Simulation summary

| crystal | space group | system | theory | remark | E_form [eV] |
|---|---|---|---|---|---|
| CdHgSTe | P3m1 | neutral Hg monovacancy (site 1 of 3), 36-atom cell, from the pure elements | PBEsol+D3(BJ) | doubtful: it includes the strain energy of another functional's geometry | 1.8 |
| VW4Si10 | Fmmm | neutral Si monovacancy (next to 5 Si, 1 V and 4 W), 45-atom cell, from the pure elements | SevenNet-l3i5 (machine-learned potential) | - | 1.1 |